CaHf(BO3)2 (space group R-3) was studied in r2SCAN with independent particles and HSE06's gap, where its Abbe number V_d equals 60.7, its polarization anisotropy of the absorption onset equals 0.15 eV, its high-frequency dielectric constant ε_∞ in the independent-particle approximation equals 3.07, its maximum theoretical power conversion efficiency (PCE) of a solar absorber layer 500 nm thick equals 0.0 % and its α at λ = 589 nm equals 0.00 per μm.